With DFT-LDA, we obtain for CrO₃ (Ama2, No. 40) (under uniaxial strain of +3% in the [100] direction, other dimensions fixed) (remark: doubtful) a mean electron mass of 4.44 electron masses.

Calculations on SnSi₅Ge₆ (Cm, No. 8) with GFN1-xTB (tight binding) (remark: doubtful: the gap is so narrow that the bands may be inverted) yield a mean electron mass of 0.31 electron masses.

Calculations on cubic PbTiO₃ with MS2 (remark: doubtful) yield a mean electron mass of 0.71 electron masses.

With AM05, we obtain for Li₃CuB₄C₄ (P2/m, No. 10) (remark: doubtful: the gap is so narrow that the bands may be inverted) a mean electron mass of 0.19 electron masses.

Calculations on GeSi3O8 (Cmmm) (-1.5% uniaxial strain along [010]) with DFT (PBE) yield a mean electron mass of 0.41 electron masses.

Calculations on ZrSi₂O₆ (C222, No. 21) with r2SCAN meta-GGA yield a mean electron mass of 0.60 electron masses.

With r2SCAN meta-GGA, we obtain for Li₅PS₄Cl₂ (Amm2, No. 38) (-1.5% uniaxial deformation along [010]) a mean electron mass of 1.16 electron masses.

Calculations on HfSiC2 (P3m1) with DFT (PBE) (remark: doubtful) yield a mean electron mass of 0.71 electron masses.

With mBJ, we obtain for Ga₂Cd₃SnO₈ (Cm, No. 8) a mean electron mass of 0.31 electron masses.

With DFT-LDA, we obtain for Y2GeSiO7 (Cm) (+3% uniaxial strain along [001]) a mean electron mass of 0.47 electron masses.

Calculations on BaB2ZrO6 (R-3) (+2% biaxial strain in the (0001) plane, other dimensions held) with optB88-vdW yield a mean electron mass of 1.14 electron masses.

With DFT-LDA, we obtain for ScAlO₃ (Imma, No. 74) a mean electron mass of 1.61 electron masses.

Calculations on MoSeS (P3̄m1, No. 164) (-1.6% (0001) biaxial strain) with r²SCAN+D3(BJ) (remark: doubtful) yield a mean electron mass of 0.64 electron masses.

Calculations on CsBiMo₂O₈ (P3̄m1, No. 164) (in the CsInMo₂O₈ lattice) with r2SCAN meta-GGA yield a mean electron mass of 1.33 electron masses.

With PBE+D3(BJ), we obtain for Hf₃ZrS₈ (C2/m, No. 12) (+3% uniaxial deformation along [001]) a mean electron mass of 0.56 electron masses.

With LAK, we obtain for cubic perovskite PbSnO3 (Pm-3m) a mean electron mass of 0.28 electron masses.

Calculations on La₅YO₉ (R3, No. 146) (+3.6% biaxial strain parallel to (0001), zero out-of-plane strain) with DFT (PBE) yield a mean electron mass of 1.24 electron masses.

With r2SCAN meta-GGA, we obtain for Zn2SSe (Cm) (+1% biaxial strain in the (100) plane) a mean electron mass of 0.16 electron masses.

Calculations on a sheet of GeSnS₂Se₂ (uniaxial Δa/a0 = +2.4%, with a the shortest lattice vector) with DFT (PBEsol) yield a mean electron mass of 0.40 electron masses.

Calculations on BaSr₂Zr₃O₉ (Cmmm, No. 65) with WC yield a mean electron mass of 0.48 electron masses.

With DFT (PBE), we obtain for Na₃H₆TaO₇ (R3, No. 146) (+2.4% biaxial strain parallel to (0001), zero out-of-plane strain) a mean electron mass of 0.55 electron masses.

Calculations on ScInN2 (P3m1) with revPBE yield a mean electron mass of 0.21 electron masses.

Calculations on In2GaAlO6 (R3) (+1.6% biaxial strain in the (0001) plane, other dimensions held) with DFT (PBE) yield a mean electron mass of 0.19 electron masses.

With r²SCAN+D3(BJ)-ATM, we obtain for Ga2Al2PAs3 (P-4m2) (remark: doubtful) a mean electron mass of 0.33 electron masses.